Simulation summary

* tribarium silicate (I4/mcm): r2SCAN+rVV10 calculated least direct gap 3.95 eV
* TaNiB (111) surface (Cmcm), no spin: r²SCAN surface energy 2.83 J/m2
* Sc11Ge10 (I4/mmm), (101) surface: r²SCAN adsorption energy of whole H2 in r2SCAN -0.32 eV
* Zr2Ni6Cu (C2/m), (011) surface, no spin: r²SCAN work function 4.20 eV
* MgZnS2 (112) surface (P-4m2): r2SCAN+rVV10 ionization energy 6.50 eV
* CaMo2O4 (I-4m2): HSE06, on the structure from r2SCAN, of the electrons alone, at long wavelengths birefringence 0.179, refractive index 2.514
* Zr2Ir3Si4 (Cmce): r²SCAN density 10.60 g/cm³, energy above competing phases 14 meV/atom, cohesive energy 6.70 eV/atom, states at Fermi level 0.28 per eV per atom
* YPd2Al3 (11-21) surface (P6/mmm): r²SCAN surface energy 1.59 J/m2
* MgZn3Te4 (001) surface (P-4m2): r2SCAN+rVV10 surface energy 0.53 J/m2
* BiSc3S6 (P21/m), vanadium replacing Sc: the study of a defect in HSE06 (with r2SCAN's lattice and size correction) defect's donor level by HSE06, below the conduction-band bottom 2.19 eV, defect's acceptor level by HSE06, above the valence-band top 1.21 eV, defect's deepest level by HSE06, from the nearer band edge 1.20 eV
* WIr2 (Cmcm): r²SCAN formation energy -0.34 eV/atom
* Sr4Ta6O19 (I23): r2SCAN+rVV10 formation energy -3.27 eV/atom